compound	functional	remark	E_ads (negative if bound) [eV]	formation energy relative to CH₄(g), NH₃(g) and H₂(g) [eV]
CH₃CHNCH₃* on Al/Rh-terminated RhAl(110)	r2SCAN+rVV10//rev-vdW-DF2	the same calculation in rev-vdW-DF2 missed its lab check	-1.29	2.62